Calculated properties

We ran DFT-LDA on Li_Zn in Zr₃IrRhAuZn₃ in #143 (1-in-9 replacement) and found that its electronic density of states near the Fermi level (within about 0.4 eV) is 0.615 states/eV per atom.

When N_O in KAlC₂O₆ in #148 (doped with 16.7% nitrogen) is calculated with HSE06 hybrid DFT, the unit cell dimension a is 4.735 angstrom, the c is 18.22 angstrom, the mean separation between the doped site and its nearest neighbour (NN) is 1.308 angstrom and the volume change per atom is 3.072 %.